* MgLaYO4 (No. 107), at 4 GPa: DFT-PBEsol computed E_gap 2.7 eV
* ordered In0.4Ga0.4Al0.2Sb (No. 160): DFT-PBEsol mass density 5.353 g/cm3, average nearest-neighbor distance ⟨dNN⟩ 2.687 Å, unit-cell edge length a 4.455 Å, lattice parameter c 54.41 Å, ⟨d⟩ from the Sb site to its 4 NNs 2.727 Å